Simulation summary

compound	symmetry	theory	result
S1 Se4 Sn5	No. 12	DFT (r2SCAN)	formation enthalpy -0.41 eV/atom
C2 N3 Ta2 V3	No. 187	DFT (r2SCAN)	computed energy band gap 0.00 eV
As1 P3 Si2 Sr2	No. 5	hybrid DFT (HSE06)	formation enthalpy -0.75 eV/atom
Cs4 Cu4 Se1 Te3	No. 8	DD-r2SCANH	computed smallest valence-to-conduction band gap at the same k-point 3.351 eV